Calculated properties

DFT-r2SCAN predicts that Co₂Ba₂Ge₂C in P-1 has a Fermi-level density of states of 0.46 per eV per atom.